Calculated properties

r2SCAN gives ordered ScSi$_{0.5}$Ge$_{0.5}$ [Amm2] (+2.25% shear strain between [010] and [001]) an average nearest-neighbour interatomic distance of 2.639 angstrom, a shortest Ge nearest-neighbour distance of 2.514 angstrom and a longest Ge bond length in the first coordination shell of 3.011 angstrom.
r2SCAN gives Zn6S2TeSe3 [P1] (+1.5% uniaxial strain along [001], other dimensions held) an average nearest-neighbour interatomic distance of 2.403 angstrom, a shortest Te nearest-neighbour distance of 2.598 angstrom and a longest Te bond length in the first coordination shell of 2.621 angstrom.
r2SCAN+D3(BJ) predicts that MgTl$_2$S$_4$ [R-3m] (on the lattice of MgTl2Se4) has an average nearest-neighbour interatomic distance of 2.546 angstrom and an average distance from the S site to its first coordination shell of 2.627 angstrom.
r2SCAN predicts that Al$_3$Ni$_2$ [Immm] (+2% biaxial strain in the (100) plane, other dimensions held) has an average nearest-neighbour interatomic distance of 2.453 angstrom, a shortest Al nearest-neighbour distance of 2.446 angstrom and a longest Al bond length in the first coordination shell of 3.186 angstrom.
r2SCAN gives triclinic Mg$_2$V$_2$O$_7$ (-3% biaxial strain in the (010) plane, other dimensions held) an average nearest-neighbour interatomic distance of 1.747 angstrom, a shortest O nearest-neighbour distance of 1.631 angstrom and a longest O bond length in the first coordination shell of 1.805 angstrom.
r2SCAN predicts that B7NAs6 [I-4m2] (on the lattice of B7NP6) has an average nearest-neighbour interatomic distance of 1.903 angstrom and a mean distance between the arsenic site and the 4 closest atoms of 1.948 angstrom.
r2SCAN predicts that TaWNb2P4 [Fmm2] (on the lattice of TaWMo2P4) has an average nearest-neighbour interatomic distance of 2.459 angstrom and a mean distance between the niobium site and the 6 closest atoms of 2.481 angstrom.
PBEsol predicts that SrMn$_2$Sb$_2$ [P-3m1] (+2% biaxial strain in the (0001) plane, other dimensions held) (remark: not the ground state) has an average nearest-neighbour interatomic distance of 2.769 angstrom, a shortest Sr nearest-neighbour distance of 3.308 angstrom and a longest Sr bond length in the first coordination shell of 3.308 angstrom.
r2SCAN gives NiAs-type TiAs [P6$_3$/mmc] (+3% shear strain between [11-20] and [1-100]) an average nearest-neighbour interatomic distance of 2.593 angstrom, a shortest Ti nearest-neighbour distance of 2.593 angstrom and a longest Ti bond length in the first coordination shell of 2.611 angstrom.
r2SCAN predicts that Mo$_2$RhAg [Pmmm] (on the lattice of Mo2RhNi) has an average nearest-neighbour interatomic distance of 2.597 angstrom and a mean distance between the silver site and the 12 closest atoms of 2.707 angstrom.
r2SCAN gives trigonal BaSi$_2$ [P-3m1] (+5.4% shear strain between [0001] and [1-100]) an average nearest-neighbour interatomic distance of 2.710 angstrom, a shortest Si nearest-neighbour distance of 2.430 angstrom and a longest Si bond length in the first coordination shell of 2.460 angstrom.
HSE06+D3 predicts that Bi$_2$STeBr$_2$ [P3m1] (on the lattice of Bi2STeCl2) has an average nearest-neighbour interatomic distance of 2.915 angstrom and a mean distance between the bromine site and the 3 closest atoms of 3.047 angstrom.
r2SCAN predicts that ordered Sc$_{0.25}$Al$_{0.75}$N [R3m] (+1.5% biaxial strain in the (0001) plane, other dimensions held) has an average nearest-neighbour interatomic distance of 1.924 angstrom, a shortest Al nearest-neighbour distance of 1.896 angstrom and a longest Al bond length in the first coordination shell of 1.952 angstrom.
r2SCAN+D3(BJ) predicts that TiPtS$_3$Te [P3m1] (on the lattice of ZrPtS3Te) has an average nearest-neighbour interatomic distance of 2.505 angstrom and a mean distance between the titanium site and the 6 closest atoms of 2.499 angstrom.
r2SCAN predicts that BaS3 [Cmcm] (on the lattice of BaSe3) has an average nearest-neighbour interatomic distance of 2.354 angstrom and an average distance from the S site to its first coordination shell of 2.075 angstrom.
r2SCAN predicts that ScInAl2N4 [P-4m2] (+2.4% biaxial strain in the (001) plane, other dimensions held) has an average nearest-neighbour interatomic distance of 2.004 angstrom, a shortest In nearest-neighbour distance of 2.174 angstrom and a longest In bond length in the first coordination shell of 2.174 angstrom.